At the PBEsol level, the band of the Si-O stretch of OH bonded to Si (mixed with the motion of the slab's own bonds; the lower in wavenumber of 2 such; 4 modes per cell) at the reacting site before the step O-H* + SiMe3(OEt) → O-SiMe2(OEt)* + CH4 on amorphous SiO2 surface carrying 4.1 × 10¹⁴ OH/cm² (1.5 nm² cell) (remark: not checked against measurements; one small patch, and a learned potential made the glass; rough, from few k-points) shows an in-plane infrared intensity I_x + I_y per cell of 580 km/mol.